We ran r2SCAN+rVV10 with HSE06 band edges on a RbCl(100)/BaSnO3(100) heterostructure and found that its valence offset (film less substrate) is -1.08 eV and its conduction offset (film less substrate) is 2.63 eV.

When ZnGeN2(010)/Cu2ZnSnS4(100), lattice match 2 is calculated with r2SCAN+rVV10, the work of separation is 1.03 J/m², the shortest distance across is 1.77 Å and the interface dipole is -0.425 eV.

When a CuZn(110) contact to phosphorene monolayer is calculated with r2SCAN+rVV10 with HSE06 band edges (remark: this method failed a lab check: a barrier's change between two contacts, against spectra), the electron barrier is 0.491 eV and the hole barrier is 1.03 eV.

We ran r2SCAN+rVV10 with HSE06 band edges on Pm-3m PrMg(100) on P42/nmc ZrO2(001) (remark: this method failed a lab check: a barrier's change between two metals on one substrate; 4f levels left out) and found that its electron barrier is 0.652 eV and its hole barrier is 5.04 eV.

We ran r2SCAN+rVV10 with HSE06 band edges on R-3m MoB2(01-12) on P42/nmc HfO2(101) (remark: this method failed a lab check: a barrier's change between two metals on one substrate) and found that its electron barrier is 2.47 eV and its hole barrier is 3.84 eV.

When CaF2(110)/LaTaO4(100) is calculated with r2SCAN+rVV10, the work of separation is 1.73 J/m², the shortest distance across is 2.29 Å and the interface dipole is -0.754 eV.

We ran r2SCAN+rVV10 on tetragonal MoO2(001)/Sc2O3(100) (remark: this method failed a lab check: work of separation) and found that its work of separation is 2.12 J/m².

When the ZrGe2(010)/AgYTe2(100) interface is calculated with r2SCAN+rVV10 with HSE06 band edges (remark: this method failed a lab check: a barrier's change between two metals on one substrate), the electron barrier is 0.854 eV and the hole barrier is 0.583 eV.

We ran r2SCAN+rVV10 on P63/mmc Tm(0001) on Pm-3m LaSn3(111) and found that its work of separation is 2.53 J/m², its shortest distance across is 3.11 Å and its contact potential is -0.0647 eV.

When Fm-3m ScSe(100) on R-3 CaPtF6(11-20) is calculated with r2SCAN+rVV10 with HSE06 band edges (remark: this method failed a lab check: a barrier's change between two metals on one substrate), the electron barrier is 1.28 eV and the hole barrier is 3.37 eV.

We ran r2SCAN+rVV10 with HSE06 band edges on the Ag(111)/Na2PtO2(001) interface (remark: this method failed a lab check: a barrier's change between two metals on one substrate) and found that its electron barrier is 2.33 eV and its hole barrier is 0.862 eV.

We ran r2SCAN+rVV10 with HSE06 band edges on a Ge2Sb2Te5(0001)/InP(111)A heterostructure, lattice match 2 and found that its valence offset (film less substrate) is -0.109 eV and its conduction offset (film less substrate) is -1.16 eV.